monoclinic Zr$_{2}$TaTe$_{6}$ in C2/m, monoclinic by r2SCAN+D3(BJ) -> theoretical E$_{gap}$ 0.0 eV
monoclinic Sc$_{2}$Ge$_{2}$Te$_{5}$ in Cm, monoclinic, (010) face, film 5.8 angstroms in thickness by r2SCAN meta-GGA -> average nearest-neighbor distance 2.778 Å, film thickness measured between the outermost atomic centers 3.628 Å, minimum interatomic distance 2.735 Å
monoclinic Au$_{2}$Ag$_{3}$ in C2/m, monoclinic, (001) face, film 13.6 angstroms in thickness by HSE06 hybrid DFT (remark: doubtful: it includes the strain energy of another functional's geometry) -> γ$_{surf}$ 0.9 J m-2
Li2ScMnS4 in P2/m, Ti substituting for Sc, 1 in 4 by r2SCAN meta-GGA -> density of electronic states g(E) within roughly 0.4 eV on either side of the Fermi level 0.199 states/eV per atom, spin polarisation near the Fermi level 99.08 %, total magnetization of the cell 17 μ_B, highest spin magnetic moment among all atomic sites 4.034 μ_B
trigonal La$_{3}$Bi$_{2}$Te in P-3m1, trigonal, (11-20) face, film 4.6 angstroms in thickness by HSE06 hybrid DFT -> work function Φ 3.0 eV
chalcopyrite CuAlS$_{2}$, Ti incorporated on the Cu sublattice (Ti$_{Cu}$), 1 in every 8 substituted by DFT (PBEsol) -> substitutional energy 1.2 eV
monoclinic Hf$_{2}$SnSe$_{6}$ in C2/m, monoclinic, sheet, layer count 2 by HSE06+D3 -> E$_{vac}$ − E$_{VBM}$ 6.3 eV
HfRh6Sb in P4/mmm by r2SCAN meta-GGA -> density of electronic states g(E) within roughly 0.4 eV on either side of the Fermi level 0.675 states/eV per atom
cubic MnAu$_{2}$Ga in Fm-3m, cubic, (110) face, film 8.9 angstroms in thickness by PET-OMat-S (machine-learned potential) -> γ$_{surf}$ 0.7 J m-2
tetragonal K$_{2}$Cu$_{2}$SiC$_{3}$ in I4mm, tetragonal by PET-OMAD-S (machine-learned potential) -> maximum phonon frequency at Γ (simulation cell) 1934 cm-1, mixing energy relative to KCuC$_{2}$ and KCuSi$_{2}$ in the P4/mmm structure 137.5 meV/atom
monoclinic In$_{3}$AlGa$_{2}$P$_{6}$ in Cm, monoclinic by vdW-DF-C09 (remark: doubtful: it includes the strain energy of another functional's geometry) -> mixing energy relative to InGaP$_{2}$ and InAlP$_{2}$ in the Cm structure 0.432 meV/atom
tetragonal TiVGe in P4/nmm, tetragonal, (001) face, film 7.0 angstroms in thickness by DFT (PBEsol) -> net spin moment 0.4 μ_B/atom